DFT results

At the SevenNet-0 (machine-learned potential) level, Al2FeMn2B2 (Cmmm) (remark: doubtful: it relaxed to a cell whose proportions differ from the given one's by over 8%) shows a lowest zone-centre optic mode frequency (negative when imaginary) of 127.7 1/cm.

According to BLYP, IrAsF6 (R-3) has a calculated electronic band gap of 1.3 eV.

At the HSE06 level, Mn2Cl2BrI (R3m) (+1% strain along [0001], no Poisson relaxation) shows a largest local spin magnetic moment μ_spin of 4.583 Bohr magnetons.

According to HSE06, SrHfSe3 (Amm2) (on the lattice of BaHfSe3) has a strong-absorption onset (α = 10 μm⁻¹) of 2.034 eV, an optical reflectance for 589 nm light of 31.63 %, a refractive index at 589 nm of 3.470, an extinction coefficient κ (λ = 589 nm) of 0.568, a refractive index at 193 nm of 1.815 and an extinction coefficient κ (λ = 193 nm) of 1.379.

At the PET-OMat-S (machine-learned potential) level, Zr3As (I-4) shows a C44 of 58.15 GPa, a ν (Hill average) of 0.275, a polycrystalline longitudinal elastic wave velocity vl of 5.306 km/s, an aggregate shear-wave velocity VS of 2.954 km/s and a θD from elastic constants of 355.6 K.

At the PBEsol level, Ga4InHgSe8 (P-42m) (biaxial ε∥ = -1%, (001) plane) shows an atomic volume of 26 Å³/atom.

At the r2SCAN+D3(BJ) level, InSe (C2/m) (ε_[100] = +1%, uniaxial) (remark: doubtful: it relaxed to a cell whose proportions differ from the given one's by over 8%) shows a strain-induced change in total energy of 0.615 meV atom⁻¹ and a tension-positive uniaxial stress of 0.742 GPa.

At the HSE06+D3(BJ) level, Pt2Sn3Te10 (P-3m1) shows a calculated electronic band gap of 0.0 eV.